Calculated properties

- hexagonal ZnO (P63mc) in which Ga substitutes for 1.39% of the Zn (dopant concentration 5.9×10²⁰ cm⁻³), regularly spaced neutral dopants, constrained to the pristine r2SCAN cell, no SO coupling: r2SCAN meta-GGA (remark: not checked against measurements) scattering potential of the dopant for conduction electrons (product of cell volume and r.m.s. matrix element, wave vector change 0.40 Å⁻¹, 0.54 eV from the band edge) 71 eV Å³
- β-gallia, gallium-site lithium (Li_Ga), 4-coordinate Ga site, mean Ga–O bond length 1.84 Å, spin-only moments 1 μB (charge -1) and 0 μB (charge -2), charge -2 in a higher-lying local minimum: HSE06 hybrid DFT (remark: the host also self-traps holes; such values missed their lab check) emission FWHM at 0 K for hole capture in charge state -2 0.41 eV